DFT results

According to DFT-PBEsol, Ga3AlSbPAs2 (Pm) has a shortest Al–neighbor distance in the first coordination shell of 2.395 Å and a maximum first-shell Al–neighbour separation r_max of 2.490 Å.